YSF (space group No. 12) by r2SCAN meta-GGA => m*<sub>DOS</sub> (electrons) 1.1 m_e, N<sub>C</sub> (300 K) 2.7e+19 cm⁻³, spacing of the two lowest CBs 0.88 eV, hole mass 1.2 m_e, m*<sub>DOS</sub>,h 2.1 m_e, hole effective density of states (Nv) at 300 K 7.5e+19 cm⁻³
CuMgAuO<sub>4</sub> (copper magnesium gold oxide) (space group No. 74) by r2SCAN meta-GGA => m*<sub>DOS</sub> (electrons) 5.7 m_e, N<sub>C</sub> (300 K) 3.4e+20 cm⁻³, spacing of the two lowest CBs 0.00 eV, hole mass 2.2 m_e, m*<sub>DOS</sub>,h 4.9 m_e, hole effective density of states (Nv) at 300 K 2.7e+20 cm⁻³
NiKP<sub>3</sub>O<sub>9</sub> (space group No. 146) by r2SCAN+U => m*<sub>DOS</sub> (electrons) 17 m_e, N<sub>C</sub> (300 K) 1.7e+21 cm⁻³, spacing of the two lowest conduction bands in the spin channel of the CBM 0.00 eV, absolute energy difference between the majority- and minority-spin conduction band edges 0.68 eV, hole mass 11 m_e, m*<sub>DOS</sub>,h 14 m_e
C<sub>2</sub>H<sub>6</sub>N<sub>6</sub>O<sub>2</sub> (space group No. 9) by r2SCAN+rVV10 => m*<sub>DOS</sub> (electrons) 17 m_e, N<sub>C</sub> (300 K) 1.8e+21 cm⁻³, spacing of the two lowest CBs 0.00 eV, hole mass 6.1 m_e, m*<sub>DOS</sub>,h 7.2 m_e, hole effective density of states (Nv) at 300 K 4.8e+20 cm⁻³
Ce3NbO4S3 (space group Pbam) by r2SCAN meta-GGA => m*<sub>DOS</sub> (electrons) 1.3 m_e, N<sub>C</sub> (300 K) 3.9e+19 cm⁻³, spacing of the two lowest conduction bands in the spin channel of the CBM 0.00 eV, absolute energy difference between the majority- and minority-spin conduction band edges 0.33 eV, hole mass 36 m_e, m*<sub>DOS</sub>,h 9.2 m_e
Sr<sub>6</sub>PN<sub>2</sub>Cl<sub>3</sub> (space group No. 12) by r2SCAN+rVV10 => m*<sub>DOS</sub> (electrons) 1.4 m_e, N<sub>C</sub> (300 K) 4e+19 cm⁻³, spacing of the two lowest CBs 0.40 eV, hole mass 8.5 m_e, m*<sub>DOS</sub>,h 10 m_e, hole effective density of states (Nv) at 300 K 8.5e+20 cm⁻³
K2CmF7 (space group C2/c) by r2SCAN meta-GGA => m*<sub>DOS</sub> (electrons) 9.9 m_e, N<sub>C</sub> (300 K) 7.9e+20 cm⁻³, spacing of the two lowest conduction bands in the spin channel of the CBM 0.00 eV, absolute energy difference between the majority- and minority-spin conduction band edges 2.71 eV, hole mass 22 m_e, m*<sub>DOS</sub>,h 11 m_e
C6H6AgClO4 (space group Cmcm) by r2SCAN+rVV10 => m*<sub>DOS</sub> (electrons) 1.1 m_e, N<sub>C</sub> (300 K) 2.7e+19 cm⁻³, spacing of the two lowest CBs 0.70 eV, hole mass 2.4 m_e, m*<sub>DOS</sub>,h 7.5 m_e, hole effective density of states (Nv) at 300 K 5.1e+20 cm⁻³
KLaCr<sub>2</sub>O<sub>8</sub> (potassium lanthanum chromium oxide) (space group No. 14) by r2SCAN meta-GGA => m*<sub>DOS</sub> (electrons) 12 m_e, N<sub>C</sub> (300 K) 1e+21 cm⁻³, spacing of the two lowest CBs 0.00 eV, hole mass 12 m_e, m*<sub>DOS</sub>,h 14 m_e, hole effective density of states (Nv) at 300 K 1.3e+21 cm⁻³
SrMg<sub>2</sub>N<sub>2</sub> (strontium magnesium nitride) (space group No. 164) by r2SCAN meta-GGA => m*<sub>DOS</sub> (electrons) 0.51 m_e, N<sub>C</sub> (300 K) 9.2e+18 cm⁻³, spacing of the two lowest CBs 2.13 eV, hole mass 1.3 m_e, m*<sub>DOS</sub>,h 3.7 m_e, hole effective density of states (Nv) at 300 K 1.8e+20 cm⁻³
Tl3BiCl6 (space group P42/m) by r2SCAN+rVV10 => m*<sub>DOS</sub> (electrons) 0.56 m_e, N<sub>C</sub> (300 K) 1e+19 cm⁻³, spacing of the two lowest CBs 0.37 eV, hole mass 0.99 m_e, m*<sub>DOS</sub>,h 1.6 m_e, hole effective density of states (Nv) at 300 K 5.1e+19 cm⁻³
Y<sub>4</sub>Ge<sub>3</sub>S<sub>12</sub> (space group No. 161) by r2SCAN meta-GGA => m*<sub>DOS</sub> (electrons) 7.2 m_e, N<sub>C</sub> (300 K) 4.9e+20 cm⁻³, spacing of the two lowest CBs 0.00 eV, hole mass 1.8 m_e, m*<sub>DOS</sub>,h 3.1 m_e, hole effective density of states (Nv) at 300 K 1.4e+20 cm⁻³
CsP<sub>5</sub> (cesium phosphide) (space group No. 26) by r2SCAN+rVV10 => m*<sub>DOS</sub> (electrons) 1.3 m_e, N<sub>C</sub> (300 K) 3.6e+19 cm⁻³, spacing of the two lowest CBs 0.46 eV, hole mass 3.8 m_e, m*<sub>DOS</sub>,h 11 m_e, hole effective density of states (Nv) at 300 K 8.7e+20 cm⁻³
Ca<sub>4</sub>Li<sub>2</sub>Si<sub>4</sub>O<sub>13</sub> (space group No. 2) by r2SCAN meta-GGA => m*<sub>DOS</sub> (electrons) 0.51 m_e, N<sub>C</sub> (300 K) 9.1e+18 cm⁻³, spacing of the two lowest CBs 1.12 eV, hole mass 41 m_e, m*<sub>DOS</sub>,h 18 m_e, hole effective density of states (Nv) at 300 K 1.9e+21 cm⁻³
Cs<sub>2</sub>AgCl<sub>3</sub> (cesium silver chloride) (space group No. 62) by r2SCAN+rVV10 => m*<sub>DOS</sub> (electrons) 0.47 m_e, N<sub>C</sub> (300 K) 8.1e+18 cm⁻³, spacing of the two lowest CBs 0.50 eV, hole mass 6.3 m_e, m*<sub>DOS</sub>,h 6.0 m_e, hole effective density of states (Nv) at 300 K 3.7e+20 cm⁻³
C<sub>13</sub>H<sub>9</sub>CoN<sub>5</sub>O<sub>5</sub> (space group No. 15) by r2SCAN+rVV10 => m*<sub>DOS</sub> (electrons) 7.2 m_e, N<sub>C</sub> (300 K) 4.9e+20 cm⁻³, spacing of the two lowest conduction bands in the spin channel of the CBM 0.00 eV, absolute energy difference between the majority- and minority-spin conduction band edges 0.52 eV, hole mass 44 m_e, m*<sub>DOS</sub>,h 10 m_e
KInMo<sub>2</sub>O<sub>8</sub> (potassium indium molybdenum oxide) (space group No. 62) by r2SCAN meta-GGA => m*<sub>DOS</sub> (electrons) 11 m_e, N<sub>C</sub> (300 K) 8.6e+20 cm⁻³, spacing of the two lowest CBs 0.00 eV, hole mass 5.6 m_e, m*<sub>DOS</sub>,h 9.0 m_e, hole effective density of states (Nv) at 300 K 6.8e+20 cm⁻³
Tl<sub>3</sub>PaV<sub>2</sub>Se<sub>6</sub> (thallium protactinium vanadium selenide) (space group No. 12) by r2SCAN+rVV10 => m*<sub>DOS</sub> (electrons) 0.95 m_e, N<sub>C</sub> (300 K) 2.3e+19 cm⁻³, spacing of the two lowest conduction bands in the spin channel of the CBM 0.26 eV, hole mass 8.2 m_e, m*<sub>DOS</sub>,h 8.9 m_e, hole effective density of states (Nv) at 300 K 6.7e+20 cm⁻³
AcFeHfO5 (space group C2/c) by r2SCAN+U => m*<sub>DOS</sub> (electrons) 15 m_e, N<sub>C</sub> (300 K) 1.5e+21 cm⁻³, spacing of the two lowest conduction bands in the spin channel of the CBM 0.00 eV, hole mass 4.6 m_e, m*<sub>DOS</sub>,h 6.7 m_e, hole effective density of states (Nv) at 300 K 4.3e+20 cm⁻³
Sr2InOsO6 (space group P21/c) by r2SCAN meta-GGA => m*<sub>DOS</sub> (electrons) 2.6 m_e, N<sub>C</sub> (300 K) 1e+20 cm⁻³, spacing of the two lowest conduction bands in the spin channel of the CBM 0.01 eV, hole mass 2.5 m_e, m*<sub>DOS</sub>,h 2.6 m_e, hole effective density of states (Nv) at 300 K 1.1e+20 cm⁻³
RbC<sub>2</sub>N<sub>2</sub>I<sub>3</sub> (space group No. 59) by r2SCAN+rVV10 => m*<sub>DOS</sub> (electrons) 2.2 m_e, N<sub>C</sub> (300 K) 8.2e+19 cm⁻³, spacing of the two lowest CBs 0.18 eV, hole mass 2.8 m_e, m*<sub>DOS</sub>,h 7.3 m_e, hole effective density of states (Nv) at 300 K 4.9e+20 cm⁻³
Li<sub>4</sub>InTcO<sub>6</sub> (lithium indium technetium oxide) (space group No. 5) by r2SCAN meta-GGA => m*<sub>DOS</sub> (electrons) 5.4 m_e, N<sub>C</sub> (300 K) 3.1e+20 cm⁻³, spacing of the two lowest conduction bands in the spin channel of the CBM 3.50 eV, absolute energy difference between the majority- and minority-spin conduction band edges 0.88 eV, hole mass 4.1 m_e, m*<sub>DOS</sub>,h 5.6 m_e
KCu3O(SO4)2Cl (space group Pnma) by r2SCAN meta-GGA => m*<sub>DOS</sub> (electrons) 7.5 m_e, N<sub>C</sub> (300 K) 5.2e+20 cm⁻³, spacing of the two lowest conduction bands in the spin channel of the CBM 0.00 eV, hole mass 22 m_e, m*<sub>DOS</sub>,h 11 m_e, hole effective density of states (Nv) at 300 K 8.9e+20 cm⁻³
NiCr<sub>2</sub>V<sub>3</sub>P<sub>6</sub>O<sub>24</sub> (space group No. 1) by r2SCAN+U => m*<sub>DOS</sub> (electrons) 15 m_e, N<sub>C</sub> (300 K) 1.5e+21 cm⁻³, spacing of the two lowest conduction bands in the spin channel of the CBM 0.00 eV, absolute energy difference between the majority- and minority-spin conduction band edges 0.30 eV, m*<sub>DOS</sub>,h 19 m_e, hole effective density of states (Nv) at 300 K 2.1e+21 cm⁻³